Simulation summary

4H-SiC slab with SiO2-covered polar surfaces, Si atom (bonded to 4 C at 1.88 to 1.97 Å; bonded to the added C; 0.7 Å into the 4H-SiC from the interface at the Si face (0001) of 4H-SiC) at interstitial C (charge 0; 1.0 Å into the amorphous SiO2 from the interface at the Si face (0001) of 4H-SiC) in a stack
functional: HSE06
remark: one small model of the interface; a bond of the stack has broken
ground-state intrinsic atomic orbital (IAO) charge on the silicon atom: 1.01 e

Zr at the bcc-Mo Σ17 (530)[001] symmetric tilt grain boundary, solute concentration at the boundary of 1 atom/0.87 nm²
functional: r2SCAN
remark: not checked against measurements
solute segregation energy at the fracture surface, lowest-energy site of both surfaces, relative to a substitutional site in bulk Mo (negative means attraction to the surface): -1.27 eV

wurtzite GaN with 33.3% Gd on the cation sublattice, film orientation (0001), -1% biaxial strain, Ga32Gd16N48 simulation cell, one quasi-random structure
functional: r2SCAN+rVV10
remark: the same calculation in HSE06 missed its lab check; 4f levels left out
calculated Eg (counting any defect levels): 2.12 eV

Hf0.25Zr0.75O2, orthorhombic Pbca, antipolar, V_O site fraction 6.25%, uncompensated, fully relaxed, single Zr24Hf8O60 SQS
functional: HSE06 on r2SCAN+rVV10 geometries
remark: not checked against measurements
total energy difference with respect to the polar Pca2_1 polymorph: -10.7 meV per formula unit

α-cristobalite SiO2 (101) with silanol number αOH = 4.9 nm⁻² (single silanols), N atom (in C2H7NSi; bonded to 2 C and Si; accepting an H bond from O) of the adsorbed product of the step O-SiH(NMe2)2* + H → O-SiH(NMe2)* + HNMe2 (earlier: SiH(NMe2)3 binds at O-H and loses NMe2 as HNMe2), surface concentration Γ = 0.61 nm⁻²
functional: PBEsol ΔSCF on r2SCAN+rVV10 geometries
remark: its lab check passed, but had no case like this; the product may have lower forms
N 1s core-level binding energy (CLBE, from the surface's pre-adsorption vacuum level, aligned to one measured peak): 404.95 eV

C in place of N at the 180° domain wall on (11-20) in wurtzite AlN, the armchair inversion boundary, charge -1, one defect per 107 Å² of wall
functional: r2SCAN+rVV10
shortest bond length of C at its most favorable position at the domain wall: 1.88 Å
q_Bader(C) at the most stable domain-wall site: -3.10 e
smallest C bond length, lower-energy domain: 1.89 Å
net Bader charge of C in the lower-energy domain: -3.09 e

gaseous SiHClI, name: chloroiodosilyl radical
functional: B2GP-PLYP-D3(BJ)//ωB97X-D3(BJ)
remark: not checked against measurements
vertical ionization potential: 8.46 eV
E(neutral) − E(anion) with both at the neutral equilibrium geometry: 1.60 eV
EA_adiab: 2.50 eV
vertical electron detachment energy of the anion: 3.12 eV

heavily Ti-doped In2O3 (Ia-3) with 3.12% substitution on the In sublattice (9.5×10²⁰ cm⁻³), periodic supercell, dopant charge state q = 0, site next to 6 O, undoped r2SCAN cell parameters, site point group 2, SOC not included
functional: r2SCAN
remark: the same calculation in HSE06 missed its lab check; another form is close in energy, and other methods may prefer it
Fermi level with the valence band maximum set to zero: 2.877 eV
blue shift of the absorption edge: 1.243 eV
optical m* for n-type carriers: 0.406 m0
ωp (unscreened): 1.80 eV

CHNH* → HCN* + H* on the Mo/Si-terminated (110) surface of tetragonal MoSi2
functional: rev-vdW-DF2
remark: not checked against measurements
energy change of the surface reaction, each species adsorbed on its own: 0.34 eV

gas-phase dipolar dissociation e⁻ + Ru(CO)3(OH2) → Ru(CO)3⁻ + H2O⁺ + e⁻
functional: B2GP-PLYP-D3(BJ)//ωB97X-D3(BJ)
remark: not checked against measurements
thermochemical onset at 0 K: 11.52 eV

Si3Ge (P-4m2) with Ga on 12.5% of the Ge sites (1.5×10²¹ cm⁻³), ordered alloy, periodic array of neutral dopants, at the undoped r2SCAN lattice, no spin-orbit coupling
functional: LAK on r2SCAN geometries
remark: not checked against measurements
rigid-band Fermi energy measured downward from the valence band edge of the dopant-free host at matched hole density: 0.422 eV
g(EF) of the undoped host in the rigid-band model at equal hole concentration: 6e+21 per eV per cm³

amorphous Al2O3 with 7.2 × 10¹⁴ F atoms/cm², aniline adsorbed, 1.11 nm² supercell
functional: transition-state theory on HSE06-D3(BJ)//r2SCAN+rVV10
remark: not checked against measurements; includes a rearrangement of the surface; one patch of a glass that a learned potential made; the slab has a lower form
Arrhenius E_des for intact molecular desorption at 250 °C: 1.98 eV
log10 of the molecular desorption rate constant in s⁻¹ at 150 °C: -5.4
log10 of the molecular desorption rate constant in s⁻¹ at 250 °C: -0.8
log10 of the molecular desorption rate constant in s⁻¹ at 350 °C: 2.2
log10 of the molecular desorption rate constant in s⁻¹ at 450 °C: 4.4

interstitial hydrogen in amorphous indium zinc oxide (In:Zn = 1:5), avg. over sites
functional: HSE06 (relaxed in HSE06) + transition-state theory with r2SCAN prefactors
remark: a learned potential made the glass; not checked against measurements
log10(k/s⁻¹) for the lowest-barrier proton transfer between O atoms at 100 °C, q = +1: 5.2
log10(k/s⁻¹) for the lowest-barrier proton transfer between O atoms at 250 °C, q = +1: 7.5
log10(k/s⁻¹) for the lowest-barrier proton transfer between O atoms at 400 °C, q = +1: 8.8

amorphous oxide of In and Zn in the atomic ratio 1:1, In atom (bonded to 5 O; 3.51 Å from the defect) at an O vacancy (charge 0; the missing O was bonded to 1 In and 3 Zn; nearest metals Zn at 1.5 Å, Zn at 1.7 Å, Zn at 1.7 Å, Zn at 2.7 Å and In at 3.0 Å)
functional: HSE06 on r2SCAN geometries
remark: such values missed their lab check, which had only other elements; a learned potential made the glass; it may ionize in a larger cell; includes a lasting rearrangement of the glass
QCC C_Q for In-115: 192 MHz

isolated system of one neutral lithium atom and one neutral selenium atom, lowest-lying state found, measured from the free-atom dissociation limit
functional: scalar-relativistic Hartree-Fock
remark: not checked against measurements
pair potential V(r) at r = 0.35 Å: 605.2 eV
pair potential V(r) at r = 0.4 Å: 446.1 eV
pair potential V(r) at r = 0.45 Å: 334.9 eV
pair potential V(r) at r = 0.5 Å: 252.4 eV
pair potential V(r) at r = 0.6 Å: 145.1 eV
pair potential V(r) at r = 0.7 Å: 86.69 eV

surface obtained from bare a-InGaZnO4 by exchanging 1.7 O per nm² for 2 F apiece, 1.16 nm² surface cell
functional: r2SCAN+rVV10
remark: one patch of a glass that a learned potential made
⟨q_Bader⟩ before modification, surface In sites taking up 1 added F: 1.88 e
mean net atomic charge (Bader) after modification, surface In with 1 added F neighbours: 1.94 e
dbb(In–O), mean over intact back bonds, before modification, surface In bonded to 1 added F: 2.101 Å
average backbond length to O after the modification for surface In bound to 1 of the added F (intact backbonds only): 2.086 Å

gas-phase reaction Al(CH3CH(CH3)O)(CH3)2 + SiF(OH)(OSiH3)2 → Al(OSiF(OSiH3)2)(CH3CH(CH3)O)(CH3) + CH4, second reactant: a molecular model of a silanol beside a fluoride; surface modeled: silica
functional: transition-state theory with Eckart tunneling on PBE0-D3(BJ)//ωB97X-D3(BJ)
remark: not checked against measurements; overstated, as the saddle lies below the reactants
log10 rate constant (cm3 molecule-1 s-1, 100 °C, high-P limit): -13.4
log10 rate constant (cm3 molecule-1 s-1, 200 °C, high-P limit): -14.5
log10 rate constant (cm3 molecule-1 s-1, 300 °C, high-P limit): -15.2
log10 rate constant (cm3 molecule-1 s-1, 400 °C, high-P limit): -15.6

silicon (100)-(2×1) with a single fluorine on each dimer atom, etch step F(g) → F (on its neighbour Si), with the surface's Si-Si parted (the first reaction of F• near the Si-Si back bond of (*Si)2SiF2; once the site has reacted with 1 F2), 1.18 nm² surface cell
functional: RPBE//r2SCAN+rVV10
remark: not checked against measurements
energy of the product relative to the separated reactants: -2.83 eV

wurtzite GaN (P63mc), Au on Ga's site, charge +1, 3 unpaired electrons
functional: HSE06
remark: from a small supercell, whose images affect the defect strongly
Au–N distance to the 4 nearest N neighbors: 2.12 Å
Au–N bond-stretching stiffness for each of the 4 N atoms closest to Au: 4.5 eV/Å²

aqueous cleavage of the Si-Ge bond of Si(OSiH3)3-GeH3 (a cluster model of SiGe under its native oxide) by F⁻, associative pathway, 3 additional explicit waters, etchant concentration 1 mol/L
functional: ωB97M-V/SMD//B3LYP-D4
remark: this method missed its lab check; the change with temperature is unreliable; rough, as its top isn't a saddle; ωB97M-V's barriers for Ge and SiGe are far above those from measured etch rates
free energy of activation ΔG_act (80 °C, max. rise from reactants or any prior minimum): 54.0 kJ mol⁻¹
log10 of the pseudo-first-order Eyring rate constant per bond in s⁻¹ at 80 °C and 1 mol/L etchant: 4.9

regular Si-O bond near the interface of SiO2 on Si0.75Ge0.25(001) strained to Si, 0.6 Å into the Si0.75Ge0.25 from interface 1, total charge 0, reaction: Si-O + H2 → Si-H + H-O
functional: RPBE
remark: one path at one site in one model; the reactants have a lower arrangement; not checked against measurements
ΔE‡ (forward): 2.22 eV
reaction energy, ΔE: 1.70 eV

amorphous HfO2 with 6.7 OH per nm², bis(cyclopentadienyl)ruthenium adsorbed, 1.19 nm² cell, gas at 10 Pa
functional: transition-state theory on rev-vdW-DF2//r2SCAN+rVV10
remark: not checked against measurements; one patch of a glass that a learned potential made
log10 θeq of the intact molecule at 250 °C, neglecting reactions: -4.7

amorphous In-Ga-Zn oxide (In:Ga:Zn = 5:1:3), In atom (neighbours O at 2.14, 2.14, 2.15 and 2.16 Å; nearest metal In at 3.15 Å; 1.99 Å from the defect) with the most spin in its sphere at an O vacancy (charge +1; the missing O was bonded to 4 In; nearest metals In at 2.0 Å, In at 2.3 Å, In at 2.4 Å, In at 2.6 Å and In at 3.7 Å)
functional: HSE06 on r2SCAN geometries
remark: not checked against measurements; a learned potential made the glass; it may ionize in a larger cell; this method's Ga and In couplings were 30 to 70% too small in two measured radicals; the isotropic part lacks core polarization; this form is never the stable one in HSE06
isotropic hyperfine interaction with the indium-115 nucleus: 3587 MHz
principal value of A(¹¹⁵In) with the smallest magnitude: 3489 MHz
¹¹⁵In hyperfine coupling tensor principal component (intermediate in magnitude): 3491 MHz
principal hyperfine parameter Aii of ¹¹⁵In (largest in magnitude): 3782 MHz

elementary step AlHF2* + * → AlF2* + H* on Ru(0001)
functional: rev-vdW-DF2
remark: this method puts whole depositions too far uphill
energy change of the surface reaction, each species adsorbed on its own: -0.01 eV